Calculated properties

1. a-InZnO (In:Zn = 1:1), O atom (neighbours Zn at 1.93 Å (which has 4 O), In at 2.04 Å (5 O), In at 2.13 Å (6 O)), quenched structure 1, no defects, broadening of 1 eV, energy axis shifted so the ZnO peak matches experiment: r²SCAN with a full core hole (remark: such values missed their lab check; a learned potential made the glass) O K-edge onset energy (σ = 0.25 Mb) 531.28 eV, center of mass of the O K-edge XAS spectrum between 528 and 548 eV 538.39 eV, position of the 1st of 4 absorption peaks at the O K edge 533.0 eV, photon energy of O K-edge absorption peak 2 of 4 534.9 eV, energy of the 3rd of 4 absorption maxima at the oxygen K edge 537.0 eV, energy of the 4th of 4 peaks in the oxygen K-edge X-ray absorption spectrum 538.8 eV
2. substitutional Ti at a site 1.9 Å below the Pd(100) surface: RPBE on rescaled rev-vdW-DF2 geometries (remark: the same calculation in rev-vdW-DF2 missed its lab check on pure metals) energy to replace one palladium atom with titanium using the elemental solids as reservoirs -3.39 eV, segregation energy relative to the equivalent site 3.9 Å below the surface (negative if this site is favored) -0.17 eV